Relaxed structures from a DFT study of N on O's site near the interface of amorphous HfO2 on amorphous InGa3Zn2O8

They can include metastable forms and reference structures, such as a clean host or a free molecule. Learned potentials proposed many of the starting structures, and made any amorphous part.

A periodic cell (Ga60Hf80In20NO319Zn40, charge +4, net moment 1 μB), relaxed in HSE06:
520
Lattice="11 11 0 -11 11 0 0 0 25.96" pbc="T T T"
O 6.275 8.384 0.054
Ga 0.849 4.801 0.209
Ga 0.854 15.928 0.197
O 0.636 1.308 0.296
O 0.579 12.428 0.496
Ga 1.808 9.325 0.574
Ga -9.159 9.368 0.564
O 4.516 5.739 0.74
O 4.331 10.925 0.66
O -6.639 10.989 0.652
O 4.52 16.75 0.741
O 0.572 7.985 0.796
O -0.718 5.796 0.921
O 3.445 8.439 0.927
O -7.522 8.472 0.892
O 0.504 19.124 0.858
In -1.285 2.404 1.02
Zn 4.816 12.828 0.966
Zn -6.192 12.898 1.004
O -0.705 16.894 0.971
In -1.344 13.461 1.077
O -3.251 9.948 1.313
O 7.697 9.928 1.376
O 1.854 16.612 1.649
O 1.844 5.485 1.674
O -3.801 5.83 1.683
Zn 7.072 7.943 1.832
Zn -3.872 7.961 1.755
In -1.202 9.814 1.85
Zn -3.692 11.835 1.765
Zn 7.301 11.809 1.776
O -3.8 16.859 1.762
In -1.205 20.767 1.839
O 1.008 10.338 1.924
O -9.91 10.408 1.928
Zn 5.733 15.54 2.018
Ga -6.411 9.792 2.085
Ga 4.498 9.753 2.125
Ga -9.575 12.318 2.057
O 3.183 12.955 2.096
Zn -5.265 15.584 2.148
Ga 1.401 12.306 2.19
O -7.822 13.034 2.151
O -4.774 13.635 2.199
O 6.226 13.595 2.17
O 0.607 3.041 2.281
Ga 0.523 6.75 2.253
O -1.941 7.737 2.331
Zn 2.693 14.843 2.314
Ga 0.519 17.828 2.306
O 9.407 11.832 2.397
In 3.503 17.816 2.409
O -1.969 18.762 2.389
O -2.095 3.683 2.492
Ga -2.096 5.564 2.511
In 3.467 6.762 2.458
O -1.653 11.88 2.477
O -2.095 14.729 2.542
O 0.844 14.154 2.591
Ga -2.066 16.61 2.594
Zn 2.672 3.839 2.692
O -5.671 8.101 2.779
O 5.213 8.065 2.904
O 5.75 11.031 3.018
O -5.158 11.056 3.008
O 1.716 7.821 3.17
O 1.752 18.902 3.156
O 4.166 15.751 3.281
O 4.234 4.938 3.397
O -0.402 5.77 3.522
O -7.578 10.182 3.455
O 3.303 10.174 3.461
Zn 7.598 13.827 3.603
O -0.352 16.801 3.579
Ga 1.48 9.632 3.719
Ga -9.419 9.736 3.681
Zn -6.901 12.033 3.691
Zn 4.04 12.019 3.674
Zn -3.426 13.922 3.679
Ga 0.186 4.045 3.794
O -0.694 9.617 3.971
O 1.134 11.726 4.041
O -9.771 11.804 4.039
O -0.707 20.631 3.964
Ga 0.366 15.169 4.066
O -2.793 5.931 4.306
In 10.129 11.768 4.407
O -2.774 17.064 4.352
In -1.908 7.874 4.462
Ga -4.213 10.64 4.512
Ga 6.699 10.652 4.528
In -0.938 11.803 4.496
In -1.986 18.991 4.532
O 1.892 4.236 4.551
Ga -5.417 7.822 4.632
O 3.715 17.926 4.623
O -3.828 8.867 4.663
Ga 5.416 7.861 4.757
O 7.059 8.902 4.768
O 8.022 11.963 4.784
O -0.746 2.947 4.93
O 3.502 6.91 4.945
O -2.97 11.993 4.972
O -0.69 13.985 5.026
Ga 3.661 16.063 5.058
Ga 3.437 5.048 5.17
O 3.587 13.026 5.197
O -7.249 13.051 5.227
O -4.307 14.64 5.187
O 1.836 15.705 5.151
O 6.808 14.322 5.295
O -9.29 9.344 5.508
Ga -3.705 5.074 5.623
O -5.046 6.326 5.63
O 1.618 9.347 5.594
Ga -3.712 16.27 5.675
O 5.959 6.505 5.837
Ga 2.909 19.062 5.816
O -5.097 11.239 6
O 5.794 11.4 5.976
In 1.865 12.172 5.966
In -9.031 12.376 5.976
Ga 2.738 8.048 6.153
Zn 5.007 13.772 6.204
Zn -5.872 13.94 6.199
O -6.318 8.669 6.267
O 4.542 8.785 6.345
O -0.146 0.215 6.403
O -1.269 7.889 6.412
O -0.249 11.309 6.525
Ga 7.406 12.528 6.498
O -1.232 18.847 6.474
Zn -0.028 9.321 6.63
Zn 0.128 20.208 6.6
Ga -0.581 3.507 6.661
O 4.252 15.491 6.73
O 4.056 4.53 6.83
Ga -3.537 12.123 6.813
Ga -0.598 14.293 6.822
Ga -6.229 10.351 7.104
Ga 4.692 10.467 7.112
Zn 1.638 16.265 7.063
O -0.439 5.216 7.186
O -2.019 2.437 7.324
O 0.924 2.622 7.294
Zn -5.22 7.156 7.334
O -7.925 11.067 7.306
O 1.03 13.542 7.262
O -0.263 16.021 7.32
O 2.284 18.15 7.256
O -3.055 5.177 7.359
O 2.991 11.093 7.389
O -2.907 16.286 7.376
Zn 5.574 7.368 7.468
O 8.139 10.912 7.496
Ga -1.882 6.636 7.61
O -4.662 13.336 7.626
O -1.936 13.304 7.639
Ga -1.437 17.415 7.586
O 1.986 7.434 7.706
Ga 9.772 11.731 7.744
O 6.317 13.376 7.736
O -2.708 10.755 7.818
O -3.558 7.661 8.181
Ga -1.072 11.567 8.229
Zn 0.923 5.865 8.282
O 0.674 20.343 8.515
O 7.061 7.959 8.552
O -5.237 10.372 8.639
Ga 4.218 4.715 8.737
Ga 7.35 9.739 8.677
O 0.324 9.889 8.665
O 5.63 10.504 8.738
In -3.326 14.654 8.748
Ga 4.3 15.504 8.678
O -6.335 6.536 8.803
Ga -8.789 10.342 8.757
O 2.413 15.854 8.848
In -3.29 3.59 8.864
O 4.443 6.693 8.882
Ga -3.589 9.395 8.85
Ga 2.121 10.422 8.877
Zn 1.827 13.796 8.907
Ga 3.031 18.334 8.939
Zn 0.81 2.299 9.134
O 3.869 13.689 9.129
O -0.783 6.929 9.175
Zn 5.48 12.496 9.229
Zn -5.542 12.607 9.275
O -7.082 13.974 9.264
Ga 2.783 7.436 9.446
O -7.562 9.113 9.384
O 3.422 9.239 9.405
O -1.006 17.998 9.352
O -0.833 1.107 9.451
O -4.957 15.777 9.48
O 5.989 15.518 9.614
O 2.344 5.481 9.667
O -9.238 11.681 9.869
Ga 0.366 19.162 9.871
Ga -0.321 8.704 10.014
O 1.975 11.798 10.048
O -2.107 9.325 10.135
O -1.093 11.987 10.056
O -1.777 4.079 10.19
In -4.692 6.521 10.247
In 6.241 6.743 10.173
O 8.389 10.016 10.234
O -3.853 13.119 10.186
O 1.753 17.977 10.196
O -4.661 8.748 10.482
O 7.412 12.917 10.473
Ga -1.434 5.845 10.597
O 1.309 7.882 10.599
Ga -6.223 9.832 10.592
Ga 8.821 11.772 10.643
O 0.994 14.26 10.633
O -2.221 15.256 10.562
Ga 4.643 10.011 10.656
O -6.377 11.652 10.738
Ga 1.664 16.087 10.673
O 1.082 3.151 10.784
Ga -1.549 16.937 10.82
In -7.911 13.024 10.918
Ga -2.698 11.942 10.985
O 4.896 11.855 10.988
O -2.841 6.816 11.112
In 3.175 13.253 11.149
O 6.095 8.864 11.196
Zn 0.478 11.435 11.159
O -2.956 17.989 11.347
Ga 1.802 4.873 11.395
O 3.254 15.382 11.395
O 0.499 20.208 11.435
Zn -10.31 11.184 11.463
Ga -3.131 8.805 11.647
Ga 7.927 8.822 11.594
O -0.027 5.391 11.675
O 4.892 6.477 11.736
Zn -3.692 14.493 11.732
O 0.028 16.504 11.656
O 0.042 9.601 11.858
Zn 6.183 13.227 11.925
In -0.745 3.203 11.965
O -5.758 6.496 11.981
O 3.665 9.326 12.092
In -0.598 14.133 12.083
O 3.24 3.779 12.209
O -3.386 10.715 12.163
O 9.904 12.022 12.16
O -6.731 9.316 12.297
Ga 1.118 8.058 12.508
O -2.499 13.062 12.507
Ga 4.644 4.923 12.572
O -8.859 11.946 12.579
Ga 4.496 15.988 12.561
O 2.039 6.318 12.835
Zn 5.042 8.109 12.778
O 0.189 12.275 12.911
O 3.059 12.318 12.948
Ga 1.069 19.259 12.902
O 2.045 17.688 13.048
Zn -5.454 8.06 13.111
O 5.394 14.445 13.077
O -4.957 14.876 13.053
O 8.506 9.31 13.191
O 6.725 11.516 13.239
O -3.527 8.261 13.319
O 0.842 3.597 13.425
O -0.478 7.419 13.41
Zn -7.737 10.391 13.437
O -1.754 4.309 13.472
Zn -0.635 10.444 13.453
Zn 3.403 10.47 13.496
O 1.209 14.708 13.466
N 5.936 10.742 13.589
O -1.397 15.327 13.65
O -0.431 18.47 13.59
Hf 0.017 5.482 13.825
Zn 9.536 10.81 13.82
Hf 0.277 16.533 13.837
Hf -3.509 11.865 14.026
Hf 2.287 2.342 14.097
O 1.947 8.557 14.195
Hf 1.737 13.018 14.214
O 4.351 5.429 14.358
Zn -2.105 7.658 14.438
O 4.133 16.333 14.36
O 2.061 19.914 14.373
Zn -1.965 18.959 14.536
Hf 3.045 6.903 14.745
O 4.905 8.107 14.709
O -2.109 10.702 14.719
Hf 3.077 18.008 14.8
O -6.142 7.958 14.933
O -7.634 11.626 14.887
O -5.09 12.938 14.929
O 0.215 21.663 14.996
O 0.311 10.561 15.139
O -4.745 10.445 15.167
Hf -5.58 14.886 15.197
O 1.476 5.729 15.301
O 2.979 10.823 15.279
O -2.349 13.162 15.275
O 6.692 13.581 15.308
Hf 5.108 14.818 15.293
Hf -2.57 4.134 15.392
O 1.634 16.635 15.382
O -1.848 2.265 15.457
O -1.169 5.72 15.534
O -7.621 14.265 15.54
O 1.118 2.052 15.618
O 8.717 10.817 15.581
O 3.204 13.77 15.615
Hf -2.085 15.181 15.645
O -3.898 16.002 15.596
O -0.922 16.831 15.589
O -4.303 5.195 15.653
O 5.858 10.762 15.669
O 7.895 7.997 16.033
O 0.684 12.905 15.952
O -2.936 7.929 16.134
Hf -1.038 11.826 16.13
Hf 1.437 9.356 16.157
Hf -6.099 11.503 16.155
Hf -0.52 1.073 16.332
Hf -4.818 8.665 16.31
Hf 6.04 8.724 16.275
Hf 1.133 20.402 16.311
Hf 7.474 12.078 16.383
O 2.797 7.763 16.599
O 2.462 18.678 16.686
O -0.246 18.968 16.73
O -0.077 8.008 16.772
Hf 4.135 11.282 16.802
O -0.013 3.923 17.006
Hf 0.371 5.995 16.988
Hf 0.553 17.07 17.022
O -0.045 15.002 17.05
Hf 1.938 3.116 17.169
O -5.586 14.992 17.212
O -6.295 9.735 17.272
Hf 1.823 13.994 17.292
O 5.134 15 17.302
O -2.689 4.169 17.469
O 5.483 7.165 17.485
O -0.54 21.3 17.521
O -5.576 7.194 17.591
O -0.973 10.368 17.592
O -2.552 15.334 17.644
O -8.774 10.259 17.703
O 2.354 10.382 17.708
O -5.058 12.185 17.732
Hf -1.994 19.573 17.741
Hf -4.298 5.518 17.812
Hf -1.966 8.499 17.839
O 4.81 9.622 17.75
O 5.875 12.192 17.767
Hf -4.206 16.547 17.845
O 2.108 5.021 17.886
O 8.969 12.468 17.914
O -1.5 12.836 17.902
O -3.694 9.603 18.021
O 7.462 9.918 17.957
O 0.503 1.731 18.142
O 3.4 12.816 18.073
O -7.656 12.973 18.097
O 2.087 15.866 18.066
Hf -7.379 8.098 18.365
Hf 3.627 7.978 18.496
O -2.849 6.752 18.645
O -2.808 17.931 18.643
Hf -1.036 3.441 18.699
O 0.966 12.812 18.776
O -0.318 5.663 18.878
Hf -5.735 13.817 18.884
Hf -0.994 14.662 18.872
O -0.298 16.829 18.907
Hf 5.163 13.848 18.977
O 1.651 7.576 19.075
O 1.628 18.693 19.129
Hf 10.037 11.223 19.295
Hf -8.196 11.389 19.345
Hf -0.853 11.514 19.276
Hf -4.422 11.043 19.383
Hf 6.47 11.044 19.512
O -4.908 15.749 19.52
O 3.815 6.349 19.641
O -0.957 8.292 19.605
Hf 2.584 11.489 19.554
O 6.051 15.701 19.56
O 3.765 17.448 19.639
O -1.009 19.69 19.561
O -4.016 13.112 19.849
Hf 1.708 5.597 19.87
O -7.413 9.481 19.932
O 6.861 13.103 19.911
Hf 1.707 16.737 19.927
O -6.279 11.922 20.03
O 0.808 3.753 20.062
O -2.181 4.356 20.103
O 3.369 9.432 20.051
O 0.784 10.615 20.107
O -10.124 10.775 20.109
O 4.586 11.948 20.117
O -2.523 10.808 20.181
O -2.224 15.568 20.195
O 8.321 10.867 20.336
O -1.039 1.958 20.358
Hf -1.631 6.357 20.375
O 0.646 15.01 20.372
Hf -1.618 17.491 20.441
O -1.189 13.147 20.524
O -6.797 14.421 20.498
O 4.044 14.457 20.526
Hf 0.81 8.653 20.611
Hf 0.802 19.801 20.63
O -4.753 9.803 21.017
O 6.135 9.775 21.073
O -8.604 12.583 21.056
Hf 4.705 5.301 21.225
Hf 4.642 16.358 21.208
O 0.326 6.651 21.278
O -2.915 7.639 21.345
O 2.245 12.622 21.262
Hf -3.371 14.303 21.343
Hf 7.542 14.371 21.34
O 0.297 17.852 21.308
Hf 0.589 2.291 21.448
O -2.96 18.694 21.363
Hf 0.481 13.458 21.616
O 2.606 5.528 21.699
Hf -6.568 9.073 21.84
O 2.585 16.66 21.755
Hf 4.317 9.032 21.905
Hf -2.813 9.584 21.864
Hf 8.101 9.616 21.943
O -5.714 7.203 22
O 5.266 7.185 22.025
O -0.679 9.446 21.993
Hf -6.788 13.015 22.047
O -4.402 15.903 22.046
O -0.738 20.54 21.994
O -4.5 4.915 22.057
O 2.271 8.349 22.103
Hf 4.128 13.044 22.127
O 2.31 19.489 22.056
O -2.015 5.505 22.333
O -1.922 16.658 22.431
O -6.775 10.967 22.518
O -4.771 13.167 22.518
O 6.13 13.179 22.545
O 4.104 10.96 22.554
O -2.377 2.788 22.94
Hf -3.776 6.657 22.932
O -6.781 14.982 22.938
O 0.428 3.477 23.039
O -2.305 13.866 23.005
O 4.131 15.015 22.955
Hf -3.783 17.655 22.972
Hf 1.631 6.674 23.079
Hf 1.651 17.839 23.109
O 0.462 0.932 23.186
O 0.463 14.559 23.238
O 0.382 11.997 23.319
O -3.725 8.676 23.518
O -2.267 10.735 23.526
O 7.24 8.669 23.59
O 8.672 10.77 23.58
Hf -0.271 10.151 23.81
Hf -0.327 21.21 23.822
Hf -1.383 4.365 23.865
O 0.373 8.168 23.971
O -6.687 8.93 23.993
O 4.237 8.917 24.041
O -7.826 12.71 24.004
Hf -1.395 15.458 23.962
O 0.332 19.262 23.986
O 3.138 12.733 24.111
O 3.123 6.342 24.389
Hf -3.906 13.203 24.428
Hf 7.074 13.174 24.406
O 3.106 17.399 24.421
O 0.304 5.744 24.484
O -5.199 5.97 24.49
O 5.816 5.97 24.502
O 0.326 16.853 24.524
Hf 1.265 2.205 24.608
O -2.439 6.441 24.628
Hf 3.89 10.849 24.589
Hf -7.054 10.861 24.557
O -4.9 11.302 24.651
O 6.036 11.294 24.66
Hf 1.233 13.22 24.744
O -2.454 17.459 24.719
Hf 4.141 4.484 24.825
Hf 4.131 15.508 24.838
O -9.04 10.277 24.955
O 1.861 10.309 24.992
O -2.956 3.859 25.103
Hf -3.463 9.974 25.158
Hf 7.474 9.977 25.228
O -2.968 14.895 25.166
Hf -6.329 7.489 25.348
Hf -0.779 7.325 25.381
Hf 4.637 7.453 25.381
O -5.58 13.994 25.412
O 5.414 14.019 25.422
Hf -0.808 18.39 25.42
O -0.33 3.461 25.477
O 2.318 3.821 25.456
O -1.351 9.377 25.521
O -0.334 14.557 25.595
O 2.332 14.851 25.588
O -1.413 20.413 25.552
Zn -3.755 5.46 25.781
O -4.666 8.392 25.942
O 8.145 12.22 25.905
O -2.81 12.259 25.904
Zn -3.794 16.48 25.863
